* monoclinic HfO₂, Si–Si complex (Si_Hf–Si_Hf), charge -2, atom: Si with 3 O at 1.76 to 1.81 Å, part of the defect: HSE06 ΔSCF on r²SCAN geometries (remark: such values missed their lab check; the frozen core may make Si's shifts 10 to 20% too large) Si 2p core-level binding energy shift relative to substitutional Si on the Hf site in charge state 0 -3.16 eV
* Ta₂AlC [P6₃/mmc, no. 194], Cl at an interstitial site, most stable site, Cl next to 2 Ta and 3 Al, Cl taken from Cl2 gas: r2SCAN (remark: not checked against measurements) heat of solution without zero-point correction 2.14 eV, solution energy E_sol including zero-point energy 2.18 eV
* OH/NH-terminated β-Si₃N₄(0001) (6.0 OH nm⁻², 6.0 NH nm⁻²), band of the bend of NH bonded to two Si (the higher in wavenumber of 2 such; 2 modes per cell) at the reacting site before the step O-H* + HfCl4 → O-HfCl3* + HCl, 1.5 nm² cell: HSE06-D3(BJ) (remark: such values missed their lab check in r2SCAN+rVV10) intensity-weighted band centre (harmonic) 1205 cm-1
* Langmuir–Hinshelwood step Al(N(CH₃)₂)* + H* -> Al* + HN(CH₃)₂* over Al-terminated NiAl(100): r²SCAN+rVV10//rev-vdW-DF2 (remark: this method puts whole depositions too far uphill) ΔrE for separately adsorbed species 0.19 eV